Computed values

DFT-PBE gives CdZnSn₂O₆ (space group R3, no. 146) a volume of 12.7 A^3/atom.